Calculated properties

monoclinic Zn2SrN2 [C2/m] by r2SCAN shifted to the HSE06 gap → computed excess of the optical onset over the energy gap 0.06 eV, direct absorption onset at α = 10 μm⁻¹ 3.02 eV, direct absorption coefficient at 589 nm 5.0 per μm, limiting efficiency of a 0.5-micrometre-thick solar cell based on the direct absorption spectrum 27.7 %
orthorhombic MnBiSe2Br [Pnma] by r2SCAN+rVV10 shifted to the HSE06 gap → computed excess of the optical onset over the energy gap 0.25 eV, direct absorption onset at α = 10 μm⁻¹ 2.72 eV, direct absorption coefficient at 589 nm 0.00 per μm, limiting efficiency of a 0.5-micrometre-thick solar cell based on the direct absorption spectrum 11.3 %
orthorhombic CaBi2O10P2 [Fdd2] by r2SCAN shifted to the HSE06 gap + SOC → computed excess of the optical onset over the energy gap 0.03 eV, direct absorption onset at α = 10 μm⁻¹ 3.13 eV, direct absorption coefficient at 589 nm 0.00 per μm, limiting efficiency of a 0.5-micrometre-thick solar cell based on the direct absorption spectrum 8.4 %
monoclinic NiCu3Br8 [C2/m] by r2SCAN+U+rVV10 shifted to the HSE06 gap → computed excess of the optical onset over the energy gap 0.04 eV, direct absorption onset at α = 10 μm⁻¹ 2.21 eV, direct absorption coefficient at 589 nm 5.6 per μm, limiting efficiency of a 0.5-micrometre-thick solar cell based on the direct absorption spectrum 25.6 %
orthorhombic OsNa3Cl8 [C222] by r2SCAN+rVV10 shifted to the HSE06 gap → computed excess of the optical onset over the energy gap 0.00 eV, direct absorption onset at α = 10 μm⁻¹ 1.47 eV, direct absorption coefficient at 589 nm 5.9 per μm, limiting efficiency of a 0.5-micrometre-thick solar cell based on the direct absorption spectrum 23.8 %
monoclinic Mg3Cu2Si4O14 [C2/c] by r2SCAN shifted to the HSE06 gap → computed excess of the optical onset over the energy gap 0.06 eV, direct absorption onset at α = 10 μm⁻¹ 2.98 eV, direct absorption coefficient at 589 nm 0.00 per μm, limiting efficiency of a 0.5-micrometre-thick solar cell based on the direct absorption spectrum 14.7 %
orthorhombic PdCs2SeS [Imm2] by r2SCAN+rVV10 shifted to the HSE06 gap → computed excess of the optical onset over the energy gap 0.67 eV, direct absorption onset at α = 10 μm⁻¹ 3.07 eV, direct absorption coefficient at 589 nm 0.00 per μm, limiting efficiency of a 0.5-micrometre-thick solar cell based on the direct absorption spectrum 6.5 %
orthorhombic Rb2F3 [Cmc21] by r2SCAN shifted to the HSE06 gap → computed excess of the optical onset over the energy gap 0.01 eV, direct absorption onset at α = 10 μm⁻¹ 2.47 eV, direct absorption coefficient at 589 nm 0.00 per μm, limiting efficiency of a 0.5-micrometre-thick solar cell based on the direct absorption spectrum 11.0 %
Sm10S19 [P42/n] by r2SCAN shifted to the HSE06 gap (remark: 4f levels left out) → computed excess of the optical onset over the energy gap 1.16 eV, direct absorption onset at α = 10 μm⁻¹ 2.68 eV, direct absorption coefficient at 589 nm 0.21 per μm, limiting efficiency of a 0.5-micrometre-thick solar cell based on the direct absorption spectrum 8.2 %
Rb3KNa2Bi2 [P3m1] by r2SCAN+rVV10 shifted to the HSE06 gap → computed excess of the optical onset over the energy gap 0.23 eV, direct absorption onset at α = 10 μm⁻¹ 1.78 eV, direct absorption coefficient at 589 nm 36 per μm, limiting efficiency of a 0.5-micrometre-thick solar cell based on the direct absorption spectrum 7.8 %
orthorhombic Tl2Hg3S2 [Cmmm] by r2SCAN+rVV10 shifted to the HSE06 gap → computed excess of the optical onset over the energy gap 1.07 eV, direct absorption onset at α = 10 μm⁻¹ 2.04 eV, direct absorption coefficient at 589 nm 16 per μm, limiting efficiency of a 0.5-micrometre-thick solar cell based on the direct absorption spectrum 9.7 %
trigonal Fe2YBa3O9 [P3m1] by r2SCAN+U shifted to the HSE06 gap → computed excess of the optical onset over the energy gap 0.05 eV, direct absorption onset at α = 10 μm⁻¹ 1.38 eV, direct absorption coefficient at 589 nm 0.0053 per μm, limiting efficiency of a 0.5-micrometre-thick solar cell based on the direct absorption spectrum 24.2 %
RbSeO2Cl [P21/m] by r2SCAN shifted to the HSE06 gap → computed excess of the optical onset over the energy gap 0.01 eV, direct absorption onset at α = 10 μm⁻¹ 3.14 eV, direct absorption coefficient at 589 nm 0.00 per μm, limiting efficiency of a 0.5-micrometre-thick solar cell based on the direct absorption spectrum 3.5 %
monoclinic VLiCs2I6 [C2/m] by r2SCAN+U+rVV10 shifted to the HSE06 gap → computed excess of the optical onset over the energy gap 0.20 eV, direct absorption onset at α = 10 μm⁻¹ 3.30 eV, direct absorption coefficient at 589 nm 5.6 per μm, limiting efficiency of a 0.5-micrometre-thick solar cell based on the direct absorption spectrum 18.8 %
monoclinic AuAgCs4P2 [C2/m] by r2SCAN+rVV10 shifted to the HSE06 gap → computed excess of the optical onset over the energy gap 0.25 eV, direct absorption onset at α = 10 μm⁻¹ 2.28 eV, direct absorption coefficient at 589 nm 8.2 per μm, limiting efficiency of a 0.5-micrometre-thick solar cell based on the direct absorption spectrum 25.6 %
orthorhombic CuBiSrS3 [Pnma] by r2SCAN shifted to the HSE06 gap → computed excess of the optical onset over the energy gap 0.32 eV, direct absorption onset at α = 10 μm⁻¹ 2.70 eV, direct absorption coefficient at 589 nm 0.29 per μm, limiting efficiency of a 0.5-micrometre-thick solar cell based on the direct absorption spectrum 16.3 %
AgFe2GaTe4 [I-42m] by r2SCAN+rVV10 shifted to the HSE06 gap → computed excess of the optical onset over the energy gap 0.16 eV, direct absorption onset at α = 10 μm⁻¹ 2.44 eV, direct absorption coefficient at 589 nm 1.3 per μm, limiting efficiency of a 0.5-micrometre-thick solar cell based on the direct absorption spectrum 18.5 %
tetragonal MnCuLiCl6 [P42nm] by r2SCAN+U shifted to the HSE06 gap → computed excess of the optical onset over the energy gap 0.09 eV, direct absorption onset at α = 10 μm⁻¹ 2.24 eV, direct absorption coefficient at 589 nm 0.00 per μm, limiting efficiency of a 0.5-micrometre-thick solar cell based on the direct absorption spectrum 16.8 %
monoclinic PdNiBi2O6 [P21/c] by r2SCAN+U shifted to the HSE06 gap → computed excess of the optical onset over the energy gap 0.12 eV, direct absorption onset at α = 10 μm⁻¹ 2.29 eV, direct absorption coefficient at 589 nm 4.5 per μm, limiting efficiency of a 0.5-micrometre-thick solar cell based on the direct absorption spectrum 23.5 %
tetragonal Rb3Ge2Br5Cl2 [I4/mmm] by r2SCAN+rVV10 shifted to the HSE06 gap → computed excess of the optical onset over the energy gap 0.00 eV, direct absorption onset at α = 10 μm⁻¹ 2.04 eV, direct absorption coefficient at 589 nm 13 per μm, limiting efficiency of a 0.5-micrometre-thick solar cell based on the direct absorption spectrum 33.5 %
Na2In2Te3Se [C2] by r2SCAN+rVV10 shifted to the HSE06 gap → computed excess of the optical onset over the energy gap 0.13 eV, direct absorption onset at α = 10 μm⁻¹ 2.95 eV, direct absorption coefficient at 589 nm 0.00 per μm, limiting efficiency of a 0.5-micrometre-thick solar cell based on the direct absorption spectrum 16.1 %
Ba4SnI4 [C2/m] by r2SCAN+rVV10 shifted to the HSE06 gap → computed excess of the optical onset over the energy gap 0.09 eV, direct absorption onset at α = 10 μm⁻¹ 1.53 eV, direct absorption coefficient at 589 nm 18 per μm, limiting efficiency of a 0.5-micrometre-thick solar cell based on the direct absorption spectrum 17.0 %
orthorhombic MnCeNa2S4 [Imma] by r2SCAN shifted to the HSE06 gap → computed excess of the optical onset over the energy gap 0.11 eV, direct absorption onset at α = 10 μm⁻¹ 1.84 eV, direct absorption coefficient at 589 nm 20 per μm, limiting efficiency of a 0.5-micrometre-thick solar cell based on the direct absorption spectrum 29.3 %
monoclinic NpPaSr2O8 [P2/m] by r2SCAN shifted to the HSE06 gap → computed excess of the optical onset over the energy gap 0.04 eV, direct absorption onset at α = 10 μm⁻¹ 3.13 eV, direct absorption coefficient at 589 nm 0.00 per μm, limiting efficiency of a 0.5-micrometre-thick solar cell based on the direct absorption spectrum 10.2 %